Task: estimate the RPBE//r2SCAN+rVV10 result for the reaction O-Si(SiCl3)Cl2* + NH3 → O-SiCl2(NH2)* + SiHCl3 (co-reactant's ligand exchange; following O-H* + Si2Cl6 → O-Si(SiCl3)Cl2* + HCl; the grafted Si is bonded to one O of the surface; SiCl3 = trichlorosilyl) on α-cristobalite SiO2(101) with 4.9 single silanols per nm² (1.63 nm² cell) (remark: not checked against measurements).
Answer: pre-reaction adsorption energy (negative = energetically favorable) -0.12 eV, energy of reaction ΔE_r (reactants and products both separated) -0.85 eV, overall reaction energy at the most favourable site found (isolated reactants → isolated products) -1.05 eV, reaction energy from isolated reactants to adsorbed products (before desorption) -0.47 eV and desorption energy of the gas-phase product -0.38 eV

Q: What does ωB97M-V//r2SCAN+rVV10 give for the reaction Ga(CH3)3(g) + H* → Ga(CH3)2* + CH4(g) (exchange with a surface group; the two bonds swap partners) at a surface Ge atom on Ge(111):H (in-plane supercell area 1.25 nm²) (remark: not checked against measurements)?
A: The ΔE_ads before reaction (negative if bound) is -0.41 eV, the E_rxn (separated products vs. separated reactants) is -1.07 eV, the reaction energy from separated reactants to adsorbed products, before desorption is -1.26 eV and the desorption energy of the gaseous product is 0.19 eV.